| compound | case | method | remark | minimum C-Mo internuclear distance [Å] | average Bader charge of the C solute atoms [e] | average volume of the Voronoi polyhedra around the C solute atoms [Å³] |
|---|---|---|---|---|---|---|
| C at the asymmetric 61.9° grain boundary (1 -5 5)/(-7 -1 1) (Σ17) in bcc Mo | lowest-energy configuration found, 5.64 solute atoms/nm² | r2SCAN | a lower structure may exist | 2.02 | -1.51 | 10.5 |